Simulation summary

DFT (r2SCAN) predicts that Zr3AlN (Cmcm) has a cell volume per atom of 17.5 Å3/atom.

hybrid DFT (HSE06) predicts that LiHf2Cl6 (P-31m) has a computed band gap of 0.00 eV.

rVV10 gives WTi2S2Se2Te2 (P3m1) (cell parameters taken from WMo2S2Se2Te2) an electronic DOS in a window of about ±0.4 eV centered on the Fermi energy of 0.624 states/eV per atom.

DFT-LDA predicts that Ca2H3Br (P-3m1) (+1.6% uniaxial strain along [0001]) has a cell volume per atom of 14.0 Å3/atom.

rev-vdW-DF2 predicts that Ti2Pt2Se7Te (P3m1) (cell parameters taken from Zr2Pt2Se7Te) has an electronic DOS in a window of about ±0.4 eV centered on the Fermi energy of 0.521 states/eV per atom.

DFT (r2SCAN) gives Cd2Zn3S3Se2 (R3m) (remark: doubtful: it includes the strain energy of another functional's geometry) a formation enthalpy of -0.84 eV per atom.

DFT (PBEsol) predicts that RbCaCO3F (P-6m2) has an electron effective mass m* of 0.56 mₑ.

revM06 predicts that MgHg4Zn3Te8 (P3m1) has a computed Eg (direct) of 2.310 eV.